Simulation summary

Q: What does PET-OMat-S (machine-learned potential) give for Hg2Cd3S2Te3(11-20) surface in R3m, No. 160 (6.6 Å film)?
A: The surface energy γ is 0.16 J m⁻².

Q: What does WC give for the chromium boride Cr2B in I4/mcm, No. 140?
A: The mean density of states in a window of roughly ±0.4 eV centred on E_F is 0.834 states/eV per atom.